DFT results

crystal & space group & system & theory & remark & result \\
\hline
MoPtTi$_3$ & Cmcm & - & PET-MAD-S 1.6 (machine-learned potential) & - & wavenumber of the lowest-lying optical phonon at the Brillouin zone centre (negative if imaginary) 94.62 cm^-1 \\
Au$_2$Y(001) surface & I4/mmm & 8.9 Å film & vdW-DF3-opt2 & - & vacuum work function 5.0 eV \\
Co$_2$Cu$_6$Ni$_3$Pt$_5$ & P1 & - & PBEsol+DMFT & - & largest persistent d-electron local moment in the paramagnet 1.311 μ_B; largest equal-time local magnetic moment of any d shell 1.777 μ_B; effective mass enhancement 2.303 \\
BaSrZr2O6 & I-42m & (100) surface, 5.8 Å film & PBEsol & - & mean nearest-neighbour distance 2.102 angstrom; vertical distance between the film's topmost and bottommost nuclei 4.723 angstrom; minimum nearest-neighbour distance 1.919 angstrom \\
Ca2Ta2O7 & Fd-3m & Re substituting for Ca, 1 in 8 & PBEsol & - & net spin magnetic moment per cell 5 μ_B; maximum site-projected spin moment 2.541 μ_B \\
La3NPBi & P21/m & (010) surface, 8.6 Å film & HSE06 & - & theoretical E$_g$^dir 1.063 eV \\
NpSe(110) surface & Fm$\bar{3}$m & 6.0 Å film & PBEsol & - & DOS within ~0.2 eV of E$_F$ 4.024 states/eV per atom; spin polarisation near the Fermi level 88.87 %; maximum site-projected spin moment 3.783 μ_B \\
Ge$_2$HfTa$_2$Ti & I4mm & - & LDA & - & DOS within ~0.4 eV of E$_F$ 0.567 states/eV per atom \\
NbPTa$_2$ & Cmcm & - & r²SCAN+SOC & - & DOS within ~0.2 eV of E$_F$ 0.424 states/eV per atom \\
MoPt$_3$(100) surface & I4/mmm & 7.7 Å film & r2SCAN & - & theoretical VBM–CBM gap 0.0 eV \\
Mo$_2$NbSe$_8$W & Cm & point defect W$_\text{Mo}^{0}$ (site 2 of 2), 24-atom cell, from the pure elements & optB88-vdW & doubtful: it includes the strain energy of another functional's geometry & E$_{form}$ 0.4 eV \\
Ag$_2$SeSrTe & P3m1 & point defect V$_\text{Sr}^{0}$, 30-atom cell & HSE06 & - & theoretical width of the largest electronic gap close to E$_F$ 1.144 eV; theoretical occupied-unoccupied gap 0.000 eV \\